Simulation summary

harmonic transition-state theory on RPBE//rev-vdW-DF2 run on reaction CCHCHCCHCHCH2CO* + O* → CCHCHCCHCHCHCO* + OH* on the Rh(211) surface finished: log10 k_fwd (s⁻¹ per site, unit coverages) at 200 °C = -1.3, log10 k_fwd (s⁻¹ per site, unit coverages) at 300 °C = 1.2, log10 k_fwd (s⁻¹ per site, unit coverages) at 400 °C = 3.0, log10 of the site-normalized backward rate constant in s⁻¹ at unit coverages, 300 °C = -0.5
harmonic transition-state theory on RPBE//rev-vdW-DF2 run on CH3CCHC(CH)O(ads) → CH3CCHC(C)O(ads) + H(ads) on the Mo(321) surface finished: decadic logarithm of the forward rate coefficient in s⁻¹ at 200 °C = 10.4, decadic logarithm of the forward rate coefficient in s⁻¹ at 300 °C = 10.9, decadic logarithm of the forward rate coefficient in s⁻¹ at 400 °C = 11.2, log10 of the site-normalized backward rate constant in s⁻¹ at unit coverages, 300 °C = 2.9
harmonic transition-state theory on optB88-vdW//rev-vdW-DF2 run on reaction Ru(dmbd)(CO)3* → Ru(CO)3* + dmbd* on Ru(0001) precovered with 10.1 H per nm², 1.59 nm² cell, dmbd: 2,3-dimethylbutadiene (remark: the same calculation in rev-vdW-DF2 missed its lab check on clean surfaces' barriers; the search may have missed a lower arrangement of the layer; a lower path may have been missed; only an estimate, as no saddle converged; may be too fast, as any rise to the separated fragments isn't counted) finished: decadic logarithm of the forward rate coefficient in s⁻¹ at 200 °C = 6.0, decadic logarithm of the forward rate coefficient in s⁻¹ at 300 °C = 7.5, decadic logarithm of the forward rate coefficient in s⁻¹ at 400 °C = 8.6, log10 of the reactive sticking coefficient at 300 °C, neglecting site blocking by the layer = 0.0
harmonic transition-state theory on rev-vdW-DF2 run on step Si3H8* + Br* → SiH3SiH2SiH2* + HBr* on the Si-terminated (111) facet of the C54 phase of TiSi2 (remark: this method missed its lab check on barriers) finished: log10 k_fwd (s⁻¹ per site, unit coverages) at 200 °C = 1.7, log10 k_fwd (s⁻¹ per site, unit coverages) at 300 °C = 3.7, log10 k_fwd (s⁻¹ per site, unit coverages) at 400 °C = 5.1, log10 of the site-normalized backward rate constant in s⁻¹ at unit coverages, 300 °C = 9.9
harmonic transition-state theory on optB88-vdW//rev-vdW-DF2 run on BH_ads → B_ads + H_ads on the (211) surface of iridium (remark: the same calculation in rev-vdW-DF2 missed its lab check on barriers; the saddle is mainly another motion than the bond's breaking) finished: decadic logarithm of the forward rate coefficient in s⁻¹ at 200 °C = 10.5, decadic logarithm of the forward rate coefficient in s⁻¹ at 300 °C = 10.9, decadic logarithm of the forward rate coefficient in s⁻¹ at 400 °C = 11.3, log10 of the site-normalized backward rate constant in s⁻¹ at unit coverages, 300 °C = 7.6
harmonic transition-state theory on r2SCAN+rVV10//rev-vdW-DF2 run on Al(CH3O)(CH3)(a) → Al(CH3)(a) + CH3O(a) at the Al-terminated Al3Ta(110) surface (remark: the same calculation in rev-vdW-DF2 missed its lab check on barriers) finished: decadic logarithm of the forward rate coefficient in s⁻¹ at 200 °C = 3.2, decadic logarithm of the forward rate coefficient in s⁻¹ at 300 °C = 4.8, decadic logarithm of the forward rate coefficient in s⁻¹ at 400 °C = 5.9, log10 of the site-normalized backward rate constant in s⁻¹ at unit coverages, 300 °C = 10.6
harmonic transition-state theory on rev-vdW-DF2 run on splitting of chemisorbed CH2N into adsorbed CH2 and a nitrogen adatom on Si-terminated NiSi2(111) (remark: this method missed its lab check on barriers) finished: decadic logarithm of the forward rate coefficient in s⁻¹ at 200 °C = -4.9, decadic logarithm of the forward rate coefficient in s⁻¹ at 300 °C = -1.9, decadic logarithm of the forward rate coefficient in s⁻¹ at 400 °C = 0.3, log10 of the site-normalized backward rate constant in s⁻¹ at unit coverages, 300 °C = 6.5
harmonic transition-state theory on r2SCAN+rVV10//rev-vdW-DF2 run on MoBr_ads → Mo_ads + Br_ads on tetragonal-phase MoSi2(112), Si-terminated (remark: the same calculation in rev-vdW-DF2 missed its lab check on barriers) finished: decadic logarithm of the forward rate coefficient in s⁻¹ at 200 °C = 1.8, decadic logarithm of the forward rate coefficient in s⁻¹ at 300 °C = 3.6, decadic logarithm of the forward rate coefficient in s⁻¹ at 400 °C = 4.9, log10 of the site-normalized backward rate constant in s⁻¹ at unit coverages, 300 °C = 9.8
harmonic transition-state theory on rev-vdW-DF2 run on Cl atom transfer from adsorbed SiCl3CH3 to the Si-terminated (112) surface of tetragonal WSi2, leaving SiCl2CH3* (remark: this method missed its lab check on barriers) finished: decadic logarithm of the forward rate coefficient in s⁻¹ at 200 °C = 5.6, decadic logarithm of the forward rate coefficient in s⁻¹ at 300 °C = 6.8, decadic logarithm of the forward rate coefficient in s⁻¹ at 400 °C = 7.7, log10 of the site-normalized backward rate constant in s⁻¹ at unit coverages, 300 °C = -4.9, log10 of the fraction of gas-phase collisions with the surface that lead to reaction at 300 °C = -5.8